Simulation summary

1. Ba2La2Mn4O11 (Cmmm), T = 600 K: r2SCAN+U a-axis κph within one 100 nm crystallite 1.9 W/(m K), single-grain lattice thermal conductivity κl (b axis, 100 nm grain) 1.7 W/(m K), intragrain lattice thermal conductivity along c for a grain size of 100 nm 2.4 W/(m K)
2. AgAlSe4Sn (I-4): r2SCAN+rVV10 V/N 26.7 Å^3/atom
3. F6MgNiPd (P4_2nm): r2SCAN+U and HSE06 total (electronic + ionic) dielectric constant 5.2
4. GaLi3O5Si (Pna2_1): DFT-r2SCAN mean phonon frequency ⟨ω⟩ for Li atoms 420 cm⁻¹, mean phonon frequency ⟨ω⟩ for Ga atoms 254 cm⁻¹, mean phonon frequency ⟨ω⟩ for Si atoms 582 cm⁻¹, mean phonon frequency ⟨ω⟩ for O atoms 492 cm⁻¹
5. La-326 (I4/mmm): r2SCAN+U (remark: without LO-TO splitting) highest-frequency Γ mode without LO–TO splitting 493 cm⁻¹
6. fluorite-type mercury difluoride: DFT-r2SCAN phonon cutoff frequency 374 cm⁻¹, zone-center wavenumber νLO of the highest longitudinal mode 339 cm⁻¹, average phonon frequency 184 cm⁻¹, Debye temperature from the mean phonon frequency 353 K, width of the largest phonon bandgap 7 cm⁻¹, zero-point vibrational energy 34.3 meV/atom
7. Rb4CuSi2O7 (P-1): r2SCAN and HSE06 ion-clamped dielectric constant 2.48, ε_ionic 3.63, refraction index 1.57, Δn 0.105, reflectivity below the band gap 0.050, optical polarizability 20.4 Å³ per formula unit
8. Ba3Cu2Er2O10Pt (C2/m), T = 300 K: DFT-r2SCAN a-axis κph within one 100 nm crystallite 2.7 W/(m K), single-grain lattice thermal conductivity κl (b axis, 100 nm grain) 3.0 W/(m K), intragrain lattice thermal conductivity along c for a grain size of 100 nm 2.6 W/(m K)
9. B3KO9Zn4 (P2/c): DFT-r2SCAN square root of the a-axis mean-square displacement of B at 298 K 0.110 Å, B rms displacement from equilibrium along b, ⟨u_b²⟩^(1/2), at 298 K 0.094 Å, rms thermal displacement of B atoms parallel to c at 298 K 0.108 Å, square root of the a-axis mean-square displacement of O at 298 K 0.143 Å, O rms displacement from equilibrium along b, ⟨u_b²⟩^(1/2), at 298 K 0.111 Å, rms thermal displacement of O atoms parallel to c at 298 K 0.130 Å
10. O4PdZn2 (P4_122), T = 600 K: DFT-r2SCAN a-axis κph within one 100 nm crystallite 4.1 W/(m K), single-grain lattice thermal conductivity κl (b axis, 100 nm grain) 4.1 W/(m K), intragrain lattice thermal conductivity along c for a grain size of 100 nm 4.6 W/(m K)
11. wurtzite gallium mononitride: DFT-r2SCAN average linear thermal expansion coefficient at 100 K 0.8 ppm/°C, average linear thermal expansion coefficient at 200 K 2.5 ppm/°C, average linear thermal expansion coefficient at 300 K 3.9 ppm/°C, average linear thermal expansion coefficient at 400 K 4.7 ppm/°C, average linear thermal expansion coefficient at 500 K 5.2 ppm/°C, average linear thermal expansion coefficient at 700 K 5.7 ppm/°C; vs expt.: linear thermal expansion coefficient = 5.59 10⁻⁶/K (hexagonal, used for in-plane mismatch)
12. GaO6RhZn3 (R3m): DFT-r2SCAN ion-clamped dielectric constant 5.05, ε_ionic 4.95, refraction index 2.25, Δn 0.229, reflectivity below the band gap 0.148, optical polarizability 16.9 Å³ per formula unit